Computed values

wurtzite indium monobismuthide by DFT-PBEsol -> mean density of states in a window of roughly ±0.4 eV centred on E_F 0.110 states/eV per atom